crystal	case	method	remark	net Rh growth per cycle (300 °C) [atoms/nm²]	net Rh growth per cycle (400 °C) [atoms/nm²]
Rh(EtCp)(COD)/purge/O$_2$/purge recipe for thermal ALD of Rh on Rh(111)	doses: 10 Pa for 2 s then 100 Pa for 10 s, with 5 s purges, cod: 1,5-cyclooctadiene	a mean-field microkinetic model on optB88-vdW//rev-vdW-DF2 (worse than guessing on published processes)	this model missed its lab check; depends on steps whose barriers are unknown; the model has no sink for the precursor's carbon, so any that stays limits growth; self-limited growth	1.4	1.5